Computed values

1. Mo(110) (clean surface), bis(acetylacetonato)dioxomolybdenum adsorbed on a full inhibitor layer of aniline (bound by aniline → C6H6N* + ½ H2; 2.6 per nm²), 1.54 nm² supercell: r²SCAN+rVV10 (remark: not checked against measurements) molecular adsorption energy (negative if bound) -1.18 eV
2. amorphous In-Zn-O with In:Zn = 1:1, In atom (bonded to 6 O at 2.13 to 2.28 Å), non-defective cell, melt-quench realization 4: r2SCAN (remark: such values missed their lab check, which had only other elements; a learned potential made the glass; the sign means little, as η is near 1) ¹¹⁵In nuclear quadrupole coupling constant (C_Q) -90 MHz, EFG asymmetry parameter η 0.99
3. fluorinated monoclinic HfO2(-111) surface (18.3 F/nm²), I atom (bonded to Hf of the surface) of reacted HfI4 (split into HfI3 (on F) and I (on Hf)), coverage = 0.76/nm2: r²SCAN+rVV10 (remark: the surface is metastable, as it has a lower form; other products may be lower) iodine–hafnium bond distance to the surface 2.76 Å, vertical distance above the highest heavy atom of the adsorbate-free surface 0.7 Å
4. single adsorbed B atom on Si-terminated IrSi(011), cell axes ordered b < a < c: r²SCAN+rVV10//rev-vdW-DF2 (remark: the same calculation in rev-vdW-DF2 missed its lab check) formation energy relative to BH3(g) and H2(g) -0.01 eV
5. aluminum nitride, defect pair of Ge incorporated on the Al sublattice and Si incorporated on the Al sublattice, lowest-energy configuration for each charge state: HSE06 (remark: its two charges lie on unlike sites or axes; not checked against measurements) transition level ε(0/2-) measured from the VBM 5.35 eV, pressure coefficient of the (0/-2) transition level relative to the valence band maximum 21 meV/GPa, pressure coefficient of the depth of the (0/-2) charge transition level below the conduction band edge 23 meV/GPa
6. the Si adatom on Ni/Si-terminated fluorite NiSi2(331), ideal cut, lowest-energy termination: r2SCAN (remark: not checked against measurements; this ideal face wouldn't be stable in equilibrium) hTST prefactor for jumps across [-110] 15 THz, abs(ν‡), imaginary mode at the transition state, across [-110] 3.2 THz
7. Tl9Pd13 (P-3m1, No. 164), r2SCAN-relaxed structure: PBEsol a-axis ρ₀λ figure of merit in the constant-mean-free-path approximation 23.9 ×10⁻¹⁶ Ω m², ρλ along the c axis at constant λ 24.4 ×10⁻¹⁶ Ω m², ρ·λ (constant-MFP model, with ρ taken as 3/Tr σ) 24.1 ×10⁻¹⁶ Ω m²
8. gaseous SiF(OMe)3, name: fluorotrimethoxysilane: ωB97M-V without VV10//ωB97X-D3(BJ) (remark: not checked against measurements) static isotropic electronic polarizability α_iso 10.7 Å3
9. non-crystalline In–Ga–Zn oxide with [In]:[Ga]:[Zn] = 1:1:4, Zn atom (bonded to 4 O; 3.72 Å from the defect) at interstitial H (charge +1; as a hydroxyl; nearest metals Ga at 2.4 Å, Zn at 2.6 Å, In at 2.6 Å, Ga at 3.1 Å and Ga at 3.5 Å): LAK on r²SCAN geometries (remark: such values missed their lab check; a learned potential made the glass; the sign means little, as η is near 1) ⁶⁷Zn quadrupole coupling constant (C_Q) 22.8 MHz
10. bimolecular gas-phase abstraction step H + SiH3Cl → SiH3 + HCl: ωB97M-V//ωB97X-D3(BJ) (remark: this method missed its lab check on activation energies; a lower saddle may exist) 298 K activation enthalpy for the doublet channel measured from the separated-reactant asymptote 82.0 kJ mol⁻¹
11. amorphous SiO2 bearing 4.1 silicon-bound CH3 groups per square nanometer, C atom (in a molecule with no bond to the surface; bonded to 2 H, N and C; one of 4 alike) of intact adsorbed SiH2(NEt2)2, coverage = 0.69/nm2: r²SCAN+rVV10 (remark: one small patch, and a learned potential made the glass) internuclear distance of the carbon-hydrogen bond 1.10 Å, internuclear distance of the carbon-nitrogen bond 1.46 Å, bonded C–C distance 1.52 Å, vertical distance above the highest heavy atom of the adsorbate-free surface -0.6 Å
12. transition state of the gas-phase reaction Si(CH3)2(N(CH3)2)2 + cyclo[NHSiH2NHSiH2] → Si(CH3)2(N(CH3)2)(NHSiH2NHSiH2N(CH3)2), singlet path; second reactant: a molecular model of a silazane ring of two Si; surface modeled: silicon nitride: ωB97X-D3(BJ) Si-N distance (shorter breaking bond) 2.26 Å, Si-N Mayer bond order (shorter breaking bond) 0.39, Si-N distance (longer breaking bond) 2.30 Å, Si-N Mayer bond order (longer breaking bond) 0.35, Si-N distance (shorter forming bond) 1.81 Å, Si-N Mayer bond order (shorter forming bond) 0.83
13. reaction Sr(OH)(g) → Sr(g) + OH(g): r²SCAN-D4//ωB97X-D3(BJ) (remark: not checked against measurements) bond dissociation energy (BDE) at 0 K 4.32 eV
14. bare C54-TiSi2(001), surface Ti atom (bonded to 10 Si, and to Ru of the adsorbate; 2.1 Å below the adsorbate-free surface's top heavy atom) beside reacted RuO4 (split into O3Ru (on Si and Ti) and O (on Si and Ti)), coverage 0.64 per nm²: r²SCAN on r²SCAN+rVV10 geometries (remark: the thin slab distorts; the surface is metastable, as it has a lower form; other products may be lower) ground-state partial charge on Ti from Bader analysis 1.25 e, net Bader charge of the core-ionized titanium atom, core-hole charge included 0.84 e
15. (110)-oriented θ-CuAl2 (Al-terminated)–F–θ-CuAl2 (Al2-terminated) sandwich with 11.5 interlayer atoms per nm², from bottom to top, no twist between close-packed directions: RPBE (remark: the same calculation in r2SCAN missed its lab check; an idealized interface; the parted faces rebuild; a lower structure may exist) separation energy per unit area at the weakest plane 0.30 J m⁻²
16. AlCl3 adsorbate on a hydroxylated In2O3(111) surface (bixbyite structure) with a bridging OH coverage of 3.4 per nm², intact molecule, surface coverage 0.56 nm^-2: RPA@PBEsol//r²SCAN+rVV10 (remark: not checked against measurements; counts from the monomer, though the vapour can be largely dimers; at best metastable, as a reacted form is lower in r2SCAN+rVV10) Ead (negative values indicate attraction to the surface) -2.93 eV